Task: estimate the r2SCAN molecular dynamics result for the recoil ejection of SiH from the surface of H-modified Si(100) (3.4 H atoms/nm² added to the clean p(2×2) buckled-dimer surface) (kick along the outward normal to the group SiH as a whole, which has 3 Si-Si bonds to the surface and whose Si lies 1.39 Å below the highest atom, 1.18 nm² cell at 0 K, one trajectory after a recoil of 9.649 eV).
Answer: ΔE_pot(t = 6.85 fs) 1.05 eV, ΔE_pot(t = 14.2 fs) 3.11 eV, ΔE_pot(t = 22.88 fs) 5.06 eV, ΔE_pot(t = 32.7 fs) 6.10 eV, ΔE_pot(t = 44.52 fs) 6.14 eV and ΔE_pot(t = 59.79 fs) 6.67 eV